Calculated properties

With PBEsol, we obtain for CsInS3 (P21/c) an average of the 2 shortest interatomic distances from the S site of 2.347 Å.

With PBEsol, we obtain for potassium dithioferrate (C2/c, No. 15) an average of the 2 shortest interatomic distances from the S site of 2.171 Å.

With PBE+D3(BJ), we obtain for diphosphorus trisulfide (P21/c, No. 14) an average of the 2 shortest interatomic distances from the S site of 2.152 Å.